Simulation summary

compound  symmetry  system  method  remark  result
h-BN  P63/mmc  nitrogen-on-boron antisite defect (NB), total magnetization (μB): 0 for q = 0, 1 for q = -1  r2SCAN meta-GGA  the same atoms are lower as another defect; from an extrapolated curve; such values missed their lab check  relaxation energy (charge -1, from the geometry of charge 0) 1.92 eV
diamond-cubic Ge  Fd-3m  Ga on Ge's site next to In on Ge's site, net spin 1 μB at charge -1 and 0 μB at charge -2  HSE06 hybrid DFT  the pair isn't bound at some charges; from an extrapolated curve; such values missed their lab check  relaxation energy (charge -1, from the geometry of charge -2) 0.14 eV; Huang Rhys factor (charge -1, from the geometry of charge -2) 9.0
4H-SiC  -  vanadium incorporated on the silicon sublattice neighboring arsenic incorporated on the silicon sublattice, Si(h) and Si(k) sites, total magnetization 0 μ_B (q = +2) and 1 μ_B (q = +1)  r2SCAN meta-GGA  the pair isn't bound at some charges; such values missed their lab check  relaxation energy (charge +2, from the geometry of charge +1) 0.30 eV; Huang Rhys factor (charge +2, from the geometry of charge +1) 3.8; effective phonon energy (charge +2, along the +2/+1 configuration coordinate) 69 meV; relaxation energy (charge +1, from the geometry of charge +2) 0.30 eV; Huang Rhys factor (charge +1, from the geometry of charge +2) 3.9; effective phonon energy (charge +1, along the +2/+1 configuration coordinate) 68 meV
monoclinic HfO2  -  nitrogen–nitrogen defect pair (NO–NO), O sites: CN = 4 to Hf, d_avg = 2.20 Å, and CN = 4 to Hf, d_avg = 2.20 Å, M = 1 μB (q = -1), 0 μB (q = -2), metastable at q = -2  r2SCAN meta-GGA  one charge is never the lowest (negative U); the pair isn't bound at some charges; such values missed their lab check  relaxation energy (charge -1, from the geometry of charge -2) 0.85 eV; Huang Rhys factor (charge -1, from the geometry of charge -2) 25; effective phonon energy (charge -1, along the -1/-2 configuration coordinate) 27 meV; relaxation energy (charge -2, from the geometry of charge -1) 1.03 eV; Huang Rhys factor (charge -2, from the geometry of charge -1) 28; effective phonon energy (charge -2, along the -1/-2 configuration coordinate) 30 meV
cubic Y2O3  Ia-3  Fe on Y's site, on the Y site with 6 O neighbours at a mean 2.28 Å, net spin 4 μB at charge -1 and 3 μB at charge -2, in a metastable form at charge -1  HSE06 hybrid DFT  such values missed their lab check  relaxation energy (charge -1, from the geometry of charge -2) 1.32 eV; Huang Rhys factor (charge -1, from the geometry of charge -2) 45; effective phonon energy (charge -1, along the -1/-2 configuration coordinate) 25 meV; relaxation energy (charge -2, from the geometry of charge -1) 1.27 eV; Huang Rhys factor (charge -2, from the geometry of charge -1) 38; effective phonon energy (charge -2, along the -1/-2 configuration coordinate) 28 meV
α-quartz SiO2  P3221  C on O's site next to F on O's site, net spin 1 μB at charge +2 and 0 μB at charge +1, in a metastable form at charge +1  HISS  one charge is never the lowest (negative U); a lower electronic state was found; the pair isn't bound at some charges; such values missed their lab check  relaxation energy (charge +2, from the geometry of charge +1) 2.42 eV; relaxation energy (charge +1, from the geometry of charge +2) 2.44 eV
diamond cubic Si  Fd-3m  Au on Si's site next to interstitial Si, net spin 1 μB at charge 0 and 0 μB at charge -1, in a metastable form at charge 0  HSE06 hybrid DFT  it has rearranged away from the named sites; one charge is never the lowest (negative U); such values missed their lab check  relaxation energy (charge 0, from the geometry of charge -1) 0.35 eV; relaxation energy (charge -1, from the geometry of charge 0) 0.37 eV
zinc-blende SiGe  F-43m  P on Ge's site next to a vacancy of Ge, an ordered alloy, net spin 0 μB at charge +1 and 1 μB at charge 0, in a metastable form at charge 0  HISS  the same atoms are lower as another defect; such values missed their lab check  relaxation energy (charge +1, from the geometry of charge 0) 0.16 eV; Huang Rhys factor (charge +1, from the geometry of charge 0) 17; effective phonon energy (charge +1, along the +1/0 configuration coordinate) 10 meV; relaxation energy (charge 0, from the geometry of charge +1) 0.24 eV; Huang Rhys factor (charge 0, from the geometry of charge +1) 20; effective phonon energy (charge 0, along the +1/0 configuration coordinate) 12 meV
HfZrO4  Pc  hydrogen–carbon defect pair (H_i–C_O), 2Hf+2Zr-coordinated O site (mean 2.19 Å), net spin polarization 1 μB in the -2 charge state and 0 μB in the -3 charge state, -2 state taken in its metastable configuration  DD-r2SCAN  one charge is never the lowest (negative U); such values missed their lab check  relaxation energy (charge -2, from the geometry of charge -3) 0.98 eV; Huang Rhys factor (charge -2, from the geometry of charge -3) 25; effective phonon energy (charge -2, along the -2/-3 configuration coordinate) 32 meV; relaxation energy (charge -3, from the geometry of charge -2) 1.01 eV; Huang Rhys factor (charge -3, from the geometry of charge -2) 25; effective phonon energy (charge -3, along the -2/-3 configuration coordinate) 33 meV
monoclinic InGaZnO4  P2/m  zinc–tin defect pair (ZnGa–SnIn), cation-ordered structure, In site coordinated by 6 O, average distance 2.19 Å, total magnetic moment 1 μB for q = +1 and 0 μB for q = 0  HSE06 hybrid DFT  from an extrapolated curve; such values missed their lab check  relaxation energy (charge +1, from the geometry of charge 0) 0.75 eV; Huang Rhys factor (charge +1, from the geometry of charge 0) 22
hexagonal La2O3  -  chromium incorporated on the lanthanum sublattice (CrLa), spin state with total moment 4 μB for defect charge -1 and 5 μB for defect charge -2, metastable form of the defect at charge -1  r2SCAN meta-GGA  one charge is never the lowest (negative U); the spin is unsure; such values missed their lab check  relaxation energy (charge -1, from the geometry of charge -2) 0.99 eV; Huang Rhys factor (charge -1, from the geometry of charge -2) 24; effective phonon energy (charge -1, along the -1/-2 configuration coordinate) 35 meV; relaxation energy (charge -2, from the geometry of charge -1) 0.79 eV; Huang Rhys factor (charge -2, from the geometry of charge -1) 22; effective phonon energy (charge -2, along the -1/-2 configuration coordinate) 29 meV
fluorite CaF2  -  lanthanum incorporated on the calcium sublattice (LaCa), total magnetization (μB): 0 for q = +1, 1 for q = 0  r2SCAN meta-GGA  such values missed their lab check  relaxation energy (charge +1, from the geometry of charge 0) 1.60 eV; Huang Rhys factor (charge +1, from the geometry of charge 0) 39; effective phonon energy (charge +1, along the +1/0 configuration coordinate) 35 meV; effective phonon energy (charge 0, along the +1/0 configuration coordinate) 35 meV; emission width at 0 K (hole capture at charge 0) 0.62 eV
zinc-blende GaP  F-43m  interstitial Ga, net spin 1 μB at charge +2 and 0 μB at charge +1, in a metastable form at charge +1  HISS  such values missed their lab check  relaxation energy (charge +2, from the geometry of charge +1) 0.14 eV; Huang Rhys factor (charge +2, from the geometry of charge +1) 3.7; effective phonon energy (charge +2, along the +2/+1 configuration coordinate) 35 meV; relaxation energy (charge +1, from the geometry of charge +2) 0.13 eV; Huang Rhys factor (charge +1, from the geometry of charge +2) 3.4; effective phonon energy (charge +1, along the +2/+1 configuration coordinate) 35 meV
AlN  -  oxygen at an interstitial site (O_i), spin state with total moment 1 μB for defect charge -1 and 0 μB for defect charge -2, metastable form of the defect at charge -1  HISS  one charge is never the lowest (negative U); such values missed their lab check  relaxation energy (charge -1, from the geometry of charge -2) 1.17 eV; Huang Rhys factor (charge -1, from the geometry of charge -2) 24; effective phonon energy (charge -1, along the -1/-2 configuration coordinate) 45 meV; relaxation energy (charge -2, from the geometry of charge -1) 1.87 eV; Huang Rhys factor (charge -2, from the geometry of charge -1) 38; effective phonon energy (charge -2, along the -1/-2 configuration coordinate) 46 meV
GaN  -  manganese–germanium defect pair (MnGa–GeGa), total magnetization (μB): 3 for q = +2, 4 for q = +1  HISS  the pair isn't bound at some charges; such values missed their lab check  relaxation energy (charge +2, from the geometry of charge +1) 0.59 eV; Huang Rhys factor (charge +2, from the geometry of charge +1) 11; effective phonon energy (charge +2, along the +2/+1 configuration coordinate) 48 meV; relaxation energy (charge +1, from the geometry of charge +2) 0.75 eV; Huang Rhys factor (charge +1, from the geometry of charge +2) 13; effective phonon energy (charge +1, along the +2/+1 configuration coordinate) 52 meV
diamond (C)  -  arsenic–vacancy pair (VC–AsC), total magnetization (μB): 2 for q = +1, 1 for q = 0  HSE06 hybrid DFT  such values missed their lab check  relaxation energy (charge +1, from the geometry of charge 0) 0.09 eV; Huang Rhys factor (charge +1, from the geometry of charge 0) 0.81; effective phonon energy (charge +1, along the +1/0 configuration coordinate) 107 meV; relaxation energy (charge 0, from the geometry of charge +1) 0.09 eV; Huang Rhys factor (charge 0, from the geometry of charge +1) 0.79; effective phonon energy (charge 0, along the +1/0 configuration coordinate) 109 meV